Computed values

r2SCAN+rVV10 predicts that PClF4 (Cmcm, orthorhombic) has a density of 2.49 g/cm³, an energy above competing phases of 31 meV/atom and a cohesive energy of 3.82 eV/atom.
r²SCAN gives Sc2Sn3TeO12 (Cmm2, orthorhombic) a density of 5.89 g/cm³, an energy above competing phases of 42 meV/atom and a cohesive energy of 5.25 eV/atom.